LiGaGe2N4 (I-42m) was studied in Slack's formula on r2SCAN's elastic constants, where its lattice thermal conductivity at 300 K by Slack's formula equals 25.5 W/(m K).

Within DFT (r2SCAN), V3Mo2Tc3 (Pmmm) is found to have a resistivity at 300 K of a square wire 8 nm wide in r2SCAN of 19.4 μΩ cm.

GaGe3PS6 (R3m) was studied in HSEsol, where its volume equals 25 Å³/atom.

Sr5Se14 (P-4) was studied in r2SCAN+rVV10, where its energy of formation equals -1.2 eV/atom.